First-principles data

DFT-HSE06 gives Li2HgSnS2Se2 in Fmm2 a D_calc of 4.710 g/cm^3, an average nearest-neighbour interatomic distance of 2.470 angstrom, a unit cell dimension a of 8.131 angstrom, a unit-cell edge length b of 8.287 angstrom, a c lattice constant of 11.62 angstrom and a mean bond length between the Sn site and its 4 nearest neighbours of 2.471 angstrom. DFT-r2SCAN predicts that lutetium scandium gallium oxide (LuScGa2O6) in #147 has a D_calc of 6.618 g/cm^3, an average nearest-neighbour interatomic distance of 1.980 angstrom, a unit cell dimension a of 5.833 angstrom, a c lattice constant of 11.63 angstrom and a Lu-site bond distance averaged over the first neighbor shell of 2.267 angstrom.